Compound & Symmetry & Case & Theory & Remark & Result \\
\hline
monoclinic C₇H₃F₂N & P2₁/m & - & r2SCAN+D3(BJ)-ATM & - & mean electron effective mass 2.49 m_e \\
trigonal SrHfTeO₆ & P312 & - & DFT-r2SCAN & doubtful: two programs disagree under PBEsol & mean distance from the Hf site to its 6 nearest neighbours 2.079 Å \\
Ba2AgLiTe2F2 & P-4m2 & +2.25% shear strain between [001] and [100] & SevenNet-l3i5 (machine-learned potential) & - & energy relative to the unstrained cell 0.745 meV/atom; shear stress 0.420 GPa \\
cubic Li₄HF₃ & Pm-3m & - & DFT-r2SCAN & - & volume 7.9 Å³/atom \\